Simulation summary

Calculations on the reaction O-VO(OiPr)2* + H2O → O-VO(OH)(OiPr)* + iPrOH (co-reactant's ligand exchange; following O-H* + VO(OiPr)3 → O-VO(OiPr)2* + iPrOH; the grafted V is bonded to one O of the surface) on α-cristobalite SiO2(101) with 4.9 Q3 silanols (single Si-OH) per nm² (periodic surface cell, 1.63 nm²) with transition-state theory on RPBE//r²SCAN+rVV10 (remark: r2SCAN+rVV10 missed its lab check on barriers; the reference surface relaxed to a lower form) yield a lg(k/s⁻¹), adsorbed state → TS, at 300 °C of 2.3 and a lg(k/s⁻¹), adsorbed state → TS, at 400 °C of 3.6.
Calculations on the reaction SnH3* + H* → SnH2* + H2(g) (elimination from an adsorbed fragment; the group's H leaves with the other site's H) at two bonded surface atoms (Ge-SnH3 and Ge-H) on otherwise H-terminated Si(110) (slab area 1.25 nm² per cell) with transition-state theory on HSE06-D3(BJ)//r²SCAN+rVV10 (remark: not checked against measurements) yield a log10 of the barrier-crossing rate constant (k in s⁻¹) at 400 °C of 1.5, a log10 of the barrier-crossing rate constant (k in s⁻¹) at 600 °C of 4.2, a log10 of the barrier-crossing rate constant (k in s⁻¹) at 800 °C of 5.9 and a log10 of the barrier-crossing rate constant (k in s⁻¹) at 1000 °C of 7.0.